DFT results

BIn₃Sb₂As₂ in Cmm2; PBEsol+D3(BJ); calculated energy gap: 0.00 eV
Sc₂C₃N₆ in R-3c, titanium-on-scandium substitution (Ti_Sc), on 1 of 8 sublattice sites; r²SCAN+rVV10; total spin moment ms of the cell: 1 Bohr magnetons
CrMn₂Ga in P4/mmm, (110) slab, slab thickness = 8.0 Å; r²SCAN (remark: doubtful); E_surf: 1.92 J m-2
AgGa2Se4 in P-42m, neutral Ga vacancy, 28-atom cell; r²SCAN; average outward movement of the atoms coordinating the defect site: -0.002 Å; largest atomic shift in the host crystal: 0.417 Å
ordered MgS₀.₅Se₀.₅ in Pmmn, (010) slab, slab thickness = 10.6 Å; HSE; electron affinity: 2.68 eV
Ba₃Ti₂MoO₉ in P-3m1, neutral titanium vacancy defect (Vac_Ti), supercell size: 30 atoms, reference: pure elements; r²SCAN; defect formation energy: 6.04 eV
Pt2Zn4AlSi in P-6m2; BLYP; calculated energy gap: 0.00 eV
ordered Sn₀.₅Ge₀.₅ in R3m, neutral germanium self-interstitial (Geᵢ), 32-atom simulation cell; r²SCAN; largest atomic shift in the host crystal: 2.042 Å
Cu₉Zn₂Ge in P4/mmm, neutral germanium vacancy defect (Vac_Ge), 48-atom simulation cell; HSE; electronic DOS in a window of about ±0.4 eV centered on the Fermi energy: 0.224 states/eV per atom
alpha-PbO in P4/nmm; HSE06+D3(BJ); calculated largest spacing between adjacent energy levels near the Fermi level: 1.945 eV; calculated electronic gap between occupied and empty levels: 1.945 eV; vs measured: band gap = 1.92 eV (α-PbO litharge, tetragonal)
TiSn₂TaSe₅S₃ in Pm; r²SCAN+D3(BJ); average distance from S to its 3 nearest neighbors: 2.525 Å; average distance from Se to its 3 nearest neighbors: 2.664 Å
GaAlBN3 in P21, neutral Al vacancy, 36-atom cell, from the pure elements; HSE (remark: doubtful: it includes the strain energy of another functional's geometry); defect formation energy: 8.43 eV
RbCrSe₂ in R3m; GGA-PBEsol; mean atomic volume: 23.9 Å^3/atom
Pd₂AsTe in P-6m2, (11-20) slab, slab thickness = 9.9 Å; HSE (remark: doubtful: it includes the strain energy of another functional's geometry); E_surf: 0.49 J m-2
Sr₂Ca₂Zn₃ in R-3m; GGA-PBEsol; electronic DOS in a window of about ±0.4 eV centered on the Fermi energy: 0.802 states/eV per atom
Ta₆Nb₂CN₃ in P2/m, neutral tantalum vacancy defect (Vac_Ta) (site 3 of 3), supercell size: 24 atoms, reference: pure elements; GGA-PBEsol; defect formation energy: 3.01 eV
Mg₂CdZnSe₄ in I-42m, (100) slab, slab thickness = 11.8 Å; HISS; calculated energy gap: 1.85 eV
TiPtAu in I4mm, (110) slab, slab thickness = 4.7 Å; GGA-PBEsol; E_surf: 1.60 J m-2
TaNbI₆Br₂ in C2; r²SCAN+rVV10; effective mass of electrons: 1.49 m_e
SnGeSi₂O₈ in P2, iron-on-tin substitution (Fe_Sn), on 1 of 4 sublattice sites; GGA-PBEsol; total spin moment ms of the cell: 4 Bohr magnetons; highest spin moment of any atom: 2.981 Bohr magnetons
SrCa₂O₃ in P-3m1, (10-10) slab, slab thickness = 6.0 Å; HSE; calculated smallest valence-to-conduction band gap at the same k-point: 1.550 eV
KCa₂O₆I in R3, neutral calcium on the iodine site (Ca_I), 40-atom simulation cell; DD-r²SCANH; calculated electronic gap between occupied and empty levels: 1.515 eV; total spin moment ms of the cell: 5 Bohr magnetons; highest spin moment of any atom: 1.009 Bohr magnetons
YPdGa₂ in Cmcm; optPBE-vdW; electronic DOS in a window of about ±0.4 eV centered on the Fermi energy: 0.438 states/eV per atom
Sc₂InS₄ in I4₁/amd, neutral sulfur vacancy defect (Vac_S), supercell size: 28 atoms, reference: pure elements; mBEEF (remark: doubtful: it includes the strain energy of another functional's geometry); defect formation energy: 2.59 eV
Ge5Si in P21/m, (010) surface, 6.0 Å film, hydrogen-capped; SCAN; calculated smallest valence-to-conduction band gap at the same k-point: 1.720 eV
LaIr4B4 in P42/n, (001) surface, 4.0 Å film; HSE; vacuum work function: 4.52 eV
CaLa₂Zn in Immm, (010) slab, slab thickness = 10.8 Å; HSE; calculated energy gap: 0.00 eV
LaYAgCu in P4mm, iron-on-copper substitution (Fe_Cu), on 1 of 8 sublattice sites; GGA-PBEsol; energy of substitution: 0.73 eV
SmAgPb in P6₃mc, (10-10) slab, slab thickness = 4.2 Å; GGA-PBEsol; vacuum work function: 3.96 eV
ZrTi₂TaN₄ in P2/m, tin-on-zirconium substitution (Sn_Zr), on 1 of 4 sublattice sites; r²SCAN-L (remark: doubtful: it includes the strain energy of another functional's geometry); energy of substitution: 6.27 eV
Pb₃SnS₄ in R-3m, (10-10) slab, slab thickness = 4.8 Å; GGA-PBEsol; E_surf: 0.34 J m-2
Mg₃La₃Cu₃As₅P in P31m; PET-MAD-S 1.6 (machine-learned potential); formation energy from the elements: -1.01 eV atom⁻¹